Compound & Symmetry & Case & Theory & Remark & Result \\
\hline
scandium trialuminide & Pm-3m & unsupported nanowire of diameter 0.65 nm with its axis along [100], made, 8-atom Al6Sc2 repeat unit & RPBE on rescaled r2SCAN geometries & not checked against measurements & excess energy over the bulk crystal (0 K) 0.978 eV/atom; excess energy per nominal surface area (0 K) 1.46 J/m² \\
Ru(cyclo[CH2CHCHCHCHCH])(CO)3 adsorbed on Al-terminated RuAl(100) & - & - & rev-vdW-DF2 & some starts fell apart, so it may be short-lived & shortest bond from adsorbate Ru to surface Al 2.56 Å; shortest bond from adsorbate C to surface Al 2.04 Å; longest C-C bond length within the adsorbate 1.54 Å; longest Ru-C bond length within the adsorbate 2.34 Å; longest C-O bond length within the adsorbate 1.17 Å \\
hydroxylated bixbyite-type In2O3(111) (3.4 bridging OH nm⁻²) & - & band of the skeletal bend at Si bonded to three C and O (mixed with the skeletal bend at In bonded to six O; antisymmetric In-O stretch of O bonded to two In and Si; the higher in wavenumber of 2 such; one mode per cell) at the reacting site after the step O-H* + SiMe3(NMe2) → O-SiMe3* + HNMe2, cell area 1.8 nm² & DFT-PBEsol & such values missed their lab check in r2SCAN+rVV10; the product may have lower forms; less sure, as it couples to atoms that were held & harmonic wavenumber 362 cm-1 \\
molybdenum & Im-3m & substitutional Ti on the Mo site at the 1/2⟨111⟩ 71° mixed dislocation, b = 1/2⟨111⟩, line direction ⟨111⟩, slip plane (110), defect spacing of 8.1 Å along the line & r2SCAN on PBEsol geometries & this method missed its lab check in other metals; only the best place tried, as it's hardly bound or is repelled & binding energy to the dislocation (positive if they attract) 0.03 eV \\
adsorbed SiH2Cl2 on 4H-SiC(0001):H with every surface Si site bearing one H & - & associative (non-dissociative) adsorption at 1.02 nm⁻² & RPBE-D3//r2SCAN+rVV10 & not checked against measurements & adsorption energy (negative if bound) -0.26 eV \\
Mn–Se pair (neutral atoms, isolated) & - & energetically most favorable electronic state identified & scalar-relativistic r2SCAN & - & highest occupied orbital energy (0.6 Å apart) -2.97 eV; highest occupied orbital energy (0.7 Å apart) -4.98 eV; highest occupied orbital energy (0.8 Å apart) -4.81 eV; highest occupied orbital energy (0.9 Å apart) -5.10 eV; highest occupied orbital energy (1 Å apart) -4.40 eV; highest occupied orbital energy (1.1 Å apart) -5.07 eV \\
m-hafnium oxide & - & Fe_Hf center, total magnetization (μB): 4 for q = 0, 5 for q = -1 & DFT (r2SCAN) & the spin is unsure; from an extrapolated curve; such barriers missed their lab check, and real ones can be far lower & Marcus capture barrier (electron capture at charge 0) 2.37 eV \\
Be–Zn pair (neutral atoms, isolated) & - & lowest-lying state found, central collision (b = 0), energy in the centre-of-mass frame & scalar-relativistic CCSD(T) & not checked against measurements & distance of closest approach (at 1 eV) 1.981 Å; distance of closest approach (at 3 eV) 1.663 Å; distance of closest approach (at 10 eV) 1.276 Å; distance of closest approach (at 30 eV) 0.951 Å; distance of closest approach (at 100 eV) 0.682 Å; distance of closest approach (at 300 eV) 0.4845 Å \\
InGaZnO4 (amorphous, low density, 5.24 g/cm³) & - & O atom (neighbours Zn at 1.91 Å (which has 4 O), Zn at 1.97 Å (4 O), In at 2.11 Å (6 O)), quenched, defect-free, sample ID 3 & LAK ΔSCF on r2SCAN geometries & not checked against measurements; a learned potential made the glass & core-level O 1s binding-energy shift (relative to its element's mean in the defect-free film) -0.80 eV \\
wurtzite ZnO & P63mc & Y on Zn's site, in the growth that favours it most, with chemical potentials relative to the elements of -4.76 eV for Y and 0 eV for Zn & r2SCAN with HSE06 band edges + a hydrogenic model with r2SCAN's band mass & not checked against measurements & formation energy with Fermi level at valence band top (charge 0) 1.04 eV \\
ReAl12 & Im-3 & r²SCAN geometry & r2SCAN + spin-orbit coupling + Boltzmann transport with a constant mean free path & the same calculation in r2SCAN missed its lab check & ordinary weak-field Hall coefficient at 295 K (negative if electron-like) 9.66 ×10⁻¹⁰ m³/C \\
atomic F adsorbate on a bare monoclinic ZrO2(001) slab & - & adsorbate surface density 0.93 × 10¹⁸ m⁻² & RPBE-D3//r2SCAN+rVV10 & not checked against measurements; the surface is metastable, as it has a lower form; a bond of the surface opens & adsorption energy (negative if bound) -3.14 eV; adsorption energy (against half a free F2 molecule) -2.16 eV \\